First-principles data

formula & system & functional & remark & result \\
\hline
regular As-As bond near the Al2O3/As-terminated In0.5Ga0.5As(001) interface & 1.2 Å into the In0.5Ga0.5As from interface 1, the upper As-terminated (001) face of In0.5Ga0.5As against Al2O3, total charge 0, reaction: among the atoms of As-As + NH3, a step that breaks As-Al, O-Al and N-H and forms As-H & HISS & one path at one site in one model; a more direct path may be much lower; the products have a lower arrangement; not checked against measurements & reverse barrier 1.10 eV \\
β-Si3N4(0001) (OH: 6.0 nm⁻², NH: 6.0 nm⁻²) & etch step (*N)2(*NH)Si(OH) + HF(g) + H2O(g) → (*N)(*NH)SiF(OH) + *NH + H2O(g) (HF breaking the Si-N back bond (to *N), with H2O as the proton's relay), 1.50 nm² cell & HSE06-D3(BJ)//r2SCAN+rVV10 with a CCSD(T) cluster correction & r2SCAN+rVV10 missed its lab check on barriers; a higher saddle may lie on the way; the saddle covers only a later part of the step; the saddle covers only part of the step; the surface is metastable, as it has a lower form & reverse barrier (from the adsorbed products) 0.81 eV \\
clean Si(001)-(2×1) surface, εxx = εyy = +1.5% & reaction As (adatom) + Si (top layer) → As (top layer) + Si (adatom) (an adatom's exchange into the top layer), 2.44 nm² cell & rev-vdW-DF2//r2SCAN+rVV10 & not checked against measurements; a bare dimer is flat rather than buckled in some state; a structure isn't fully relaxed; its electronic state is in doubt; on this stretched face a flat dimer may be lower; the path was followed in a higher electronic state & reverse barrier (largest rise from a minimum to a saddle) 1.55 eV \\
Si dangling bond bonded to three C atoms near the interface between nitrided SiO2 and the polar faces of 4H-SiC & 0.7 Å into the 4H-SiC from interface 1, the Si face, (0001), of 4H-SiC against nitrided SiO2, total charge 0, reaction: Si-F + H2O → Si-OH + HF & r2SCAN+rVV10 & one path at one site in one model; an end point may not be fully relaxed; not checked against measurements & reverse barrier 1.47 eV \\
monoclinic HfO2(001) after amination, with 3.8 bridging NH2 and 3.8 bridging OH per nm² & etch step *Hf + *OH + HF(g) + NH3(g) → *Hf-F + H2O(g) + NH3(g) (HF turning OH into H2O, with NH3 as the proton's relay), 1.06 nm² cell & r2SCAN+rVV10 & not checked against measurements; other bonds change too; the barrier may be largely the molecule's release from another site; the path doesn't form the gaseous product; the surface is metastable, as it has a lower form & reverse barrier (from the adsorbed products) 0.57 eV \\
Si(100)-(2×1):Cl with one Cl per dimer atom & etch step (*Si)SiCl3 + H2O(g) → *SiH + SiCl3(OH)(g) (H2O breaking the last Si-Si back bond; once the site has reacted with 2 Cl2), 1.18 nm² cell & HSE06-D3(BJ)//r2SCAN+rVV10 with a ωB97M-V cluster correction & r2SCAN+rVV10 missed its lab check on barriers; includes the strain of a crowded layer; may include the relief of strain in an etched pit; the saddle covers only part of the step; the saddle may be that of another motion & reverse barrier (from the adsorbed products) 4.06 eV \\
adsorbate-free anatase TiO2(001) & etch step CHF3(g) → CF2 (near the surface, with no covalent bond to it) + F (on 1 Ti) + H (on 1 O), with the surface's Ti-O parted (CHF3 breaking its C-F bond), 1.28 nm² cell & rev-vdW-DF2//r2SCAN+rVV10 & not checked against measurements; a higher saddle may lie on the way; other bonds change too; the saddle covers only a later part of the step; the saddle covers only part of the step; the surface is metastable, as it has a lower form & reverse barrier 0.14 eV \\
Ge(111) covered by 1 ML H (one per top Ge atom) & etch step (*Ge)2GeI2 + I2(g) → (*Ge)GeI3 + *GeI (I2 breaking the Ge-Ge back bond; once the site has reacted with 1 HI), 1.25 nm² cell & HSE06-D3(BJ)//r2SCAN+rVV10 & r2SCAN+rVV10 missed its lab check on barriers; a ligand bridges two atoms, which the equation doesn't show; a lower path may exist; other bonds change too & reverse barrier 0.30 eV \\